Calculated properties

r2SCAN+rVV10 gives perovskite-type SrZrO₃ in which aluminum replaces 1 of the zirconium atoms and fluorine replaces 1 of the oxygen atoms in 8 formula units (lowest-energy configuration found, zero stress, space group P1) (remark: not checked against measurements) a max. O displacement from ideal site of 0.52 Å and a max. F displacement from ideal site of 0.27 Å.
r2SCAN+rVV10 predicts that a (001) superlattice composed of the perovskites SrTiO₃ and SrHfO₃ (1 then 3 cation planes per repeat, zero-stress cell, Pc (No. 7)) (remark: not checked against measurements) has a max. O displacement from ideal site of 0.50 Å.
r2SCAN+rVV10 gives PbTiO₃ (perovskite, 8 f.u. cell, 6 Zr in place of Ti) (one special quasirandom structure, stress-free, monoclinic Cc) (remark: not checked against measurements) a max. O displacement from ideal site of 0.39 Å.
r2SCAN+rVV10 predicts that rutile-phase TiO₂ containing 1 Sc and 1 V in place of Ti atoms per 16 formula units (most stable configuration found, cell and ions fully relaxed, Cm symmetry) (remark: not checked against measurements) has a max. O displacement from ideal site of 0.20 Å.